Calculated properties

Cu2MnHfS4 (I-42m), +2% biaxial strain in the (010) plane by DFT-r2SCAN → hole eff. mass (directional harmonic avg.) 1.372 m_0, highest spin magnetic moment among all atomic sites 4.305 μB, elastic strain energy 5.488 meV per atom, mean in-plane stress (negative in compression) 2.185 GPa
Sn3ZrSSe7 (Cm) by r2SCAN+rVV10 (remark: doubtful: the gap is so narrow that the bands may be inverted) → hole eff. mass (directional harmonic avg.) 0.690 m_0
C2H4N2S2 (P21/c) by DFT-r2SCAN (remark: doubtful) → hole eff. mass (directional harmonic avg.) 1.707 m_0
Mg3CdPbSeTe4 (Cm) by GAM (remark: doubtful) → hole eff. mass (directional harmonic avg.) 1.673 m_0
RbKPb2Bi2 (P3m1) by DFT-r2SCAN → hole eff. mass (directional harmonic avg.) 0.250 m_0
Cs2KRbMg2Cd2Sb4 (Fmm2), +1.2% uniaxial strain along [100] by DFT-PBEsol (remark: doubtful: the gap is so narrow that the bands may be inverted) → hole eff. mass (directional harmonic avg.) 0.366 m_0
Mg2SnSiN4 (I-42m), at 1.5 GPa by DFT-r2SCAN → hole eff. mass (directional harmonic avg.) 1.381 m_0
KAlTe2 (P4_2/m), +3% biaxial strain in the (001) plane, other dimensions held by DFT-PBEsol → hole eff. mass (directional harmonic avg.) 0.916 m_0, elastic strain energy 2.130 meV per atom, mean in-plane stress (negative in compression) 0.330 GPa
silicon carbide (SiC) (P3m1), +1% biaxial strain in the (11-20) plane by DFT (LDA) → hole eff. mass (directional harmonic avg.) 0.647 m_0 [measured: unstrained SiC (phase not stated): hole mass = 1 m_e]
Bi6S2Te7 (C2/m) by rev-vdW-DF2 (remark: doubtful: the gap is so narrow that the bands may be inverted) → hole eff. mass (directional harmonic avg.) 0.199 m_0
Ba2CdGe2O7 (P-421m) by DFT-r2SCAN → hole eff. mass (directional harmonic avg.) 2.878 m_0
MgLa2SiSe6 (R-3) by vdW-DF-cx → hole eff. mass (directional harmonic avg.) 0.397 m_0